DFT results

## Ca₃CdS₄ (P4/mmm)
r2SCAN results
ab-plane effective electron mass: 0.37 m0
c-axis electron effective mass: 0.34 m0

## K₂PaTe₃ (C2/m)
r²SCAN+rVV10 results
effective mass mn* for electrons 3° away from the a axis: 16 m0
me* along b: 18 m0
electron m* at 3° relative to the a–b plane normal: 37 m0

## CsGdSe₂ (R-3m)
r²SCAN+rVV10 results
ab-plane effective electron mass: 0.50 m0
c-axis electron effective mass: 0.63 m0

## C₅H₄ClGeNOS (P2₁/c)
r²SCAN+rVV10 results
electron m* at 7° relative to the a–b plane normal: 4.3 m0
effective mass mn* for electrons 7° away from the a axis: 7.4 m0
me* along b: 9.2 m0